Simulation summary

Task: estimate the r2SCAN result for an O atom (bonded to 2 In and 2 Zn; 2.92 Å from the defect) (the lower in shift of 2 such) at an O vacancy (charge +2; the missing O was bonded to 2 In and 2 Zn; nearest metals Zn at 2.3 Å, Zn at 2.3 Å, In at 2.7 Å, In at 3.0 Å and Zn at 3.0 Å) in amorphous InZnO_x (In/Zn = 1/2) (remark: not checked against measurements; a learned potential made the glass; without the cell's charged background, about 0.2 eV higher per unit of positive charge; with the core hole its sign may differ).
Answer: O 1s BE shift (initial state only) vs. mean O BE of the defect-free film -0.09 eV and initial-state contribution to the O 1s binding energy shift, referenced to the same atom with no defect present 0.08 eV

Task: estimate the binary-encounter-Bethe (BEB) theory on G0W0 levels//ωB97X-D3(BJ) result for gaseous Si(NH2)(OMe)3 (name: aminotrimethoxysilane) (remark: not checked against measurements).
Answer: total cross section for ionization by electron impact at 100 eV 19.5 Å², total cross section for ionization by electron impact at 200 eV 16.0 Å², total cross section for ionization by electron impact at 500 eV 9.61 Å² and total cross section for ionization by electron impact at 1000 eV 5.88 Å²

Q: What does HSE06 give for Ca on Sn's site in rutile SnO2 (P42/mnm) (charge 0, spin 1, about C2v symmetry, nucleus: Sn with 6 O at 1.99 to 2.08 Å, 4.78 Å from the atom with the most spin, mean of 2 alike) (remark: the isotropic part lacks core polarization)?
A: The isotropic component of the tin-119 hyperfine tensor is 6.24 MHz and the axial component b of the tin-119 hyperfine tensor (A∥ = A_iso + 2b) is 0.10 MHz.

Q: What does ωB97M-V//ωB97X-D3(BJ) give for the gas-phase dissociation Y(NH2)(OiPr)2⁺ → Y(NH2)(OiPr) + OiPr⁺ (rearranged) (remark: not checked against measurements)?
A: The D(0 K) is 2.56 eV.

Task: estimate the PBEsol result for atomic Br_ads on the (111) face of Cu (Fm-3m) (Br adsorbed in a threefold fcc hollow at the close-packed B step (triangular microfacet), coordinated to 2 edge and 1 terrace Cu, one adsorbate every 7.6 Å along the step, unreconstructed stepped (332) with 11.7 Å wide terraces) (remark: not checked against measurements).
Answer: relative energy ΔE with respect to the most favorable terrace site -0.25 eV

Q: What does r²SCAN with a full core hole give for the O atom (of those within 4 Å) whose 1s level changes most at an O vacancy (charge 0) in amorphous GaZnO_x (Ga/Zn = 1/2) (remark: such values missed their lab check; a learned potential made the glass; some sites include a lasting rearrangement of the glass)?
A: The mean O K-edge absorption onset over 28 sites (cross-section threshold 0.25 Mb, 1 eV broadening, calibrated to the measured ZnO peak) is 532.08 eV, the O K-edge onset (σ = 0.25 Mb, 1 eV broadening, calibrated to expt. ZnO peak, min. of 28 sites) is 531.26 eV, the onset energy E_onset of the O K absorption edge at 0.25 Mb (largest of 28 site values, 1 eV broadening, calibrated against the measured ZnO peak) is 533.33 eV, the standard deviation (1σ) of the O K-edge absorption onset over 28 sites is 0.47 eV, the O K-edge absorption onset averaged over the 6 sites bonded to 2 Ga and 1 Zn (0.25 Mb threshold, 1 eV broadening, calibrated to the measured ZnO peak) is 532.45 eV and the O K-edge absorption onset averaged over the 5 sites bonded to 1 Ga and 2 Zn (0.25 Mb threshold, 1 eV broadening, calibrated to the measured ZnO peak) is 532.12 eV.

Q: What does G₀W₀@r²SCAN + r²SCAN relaxation energies give for a platinum-on-tellurium substitution (Pt_Te) in α-TeO2 (remark: spin-orbit coupling matters here, and is left out; less sure for a partly filled d or f shell; the host's gap may be too narrow; not converged with the cell's size; not checked against measurements)?
A: The trap level Et − Ev (2−/−) is 1.90 eV.

Q: What does r²SCAN ΔSCF give for a scandium-on-aluminum substitution (Sc_Al) in rhombohedral perovskite LaAlO3 (charge 0, atom: O with 1 Al at 1.84 Å, 1 Sc at 2.03 Å and 4 La at 2.49 to 2.97 Å, 2.0 Å from the defect) (remark: such values missed their lab check)?
A: The ΔEB(O 1s) relative to the perfect crystal is -0.14 eV, the O 1s initial-state CLS vs. defect-free bulk is -0.02 eV and the core-hole screening component of the oxygen 1s XPS chemical shift vs. the defect-free crystal is -0.12 eV.